Computed values

RPA+ on r2SCAN's orbitals gives He_i diffusion in ordered zincblende Si0.5Ge0.5 (neutral) an energy barrier for migration in three dimensions of 0.72 eV.